1. TiVO3 (Pm-3m): PBEsol (remark: not the ground state) density 4.811 g/cm3, average distance from each atom to its closest neighbor 2.004 angstrom, a 3.701 angstrom, mean distance between the vanadium site and the 6 closest atoms 1.850 angstrom
2. Hf7Mo (I4/mmm): optB86b-vdW D(E) averaged from about 0.2 eV below to about 0.2 eV above EF 1.495 states/eV per atom
3. AuSbTe2 (Amm2): LDA E_f -0.01 eV/atom
4. Ge7Si6C (R3m), at 8 GPa: r²SCAN a 3.732 angstrom, cell length c 64.35 angstrom, density 4.422 g/cm3, average distance from each atom to its closest neighbor 2.243 angstrom, minimum first-shell distance around C 1.878 angstrom, d_max from C to its first coordination shell 1.878 angstrom
5. SrZn2Sb2 (P-3m1), +2.4% strain along the [1-100] axis, no transverse cell relaxation: rev-vdW-DF2 D(E) averaged from about 0.2 eV below to about 0.2 eV above EF 0.055 states/eV per atom
6. Rh3ReAs4 (Pm), under biaxial strain of +1% in the (001) plane: HSE06 average volume per atom 15.5 Å3/atom
7. Cs4ZnCdSb2H2 (Pm): WC calculated minimum direct energy gap 1.298 eV
8. CdHg3Mg4S2Se6 (Cm), -1% uniaxial strain along [010]: GW (G₀W₀@r2SCAN) calculated energy gap 1.13 eV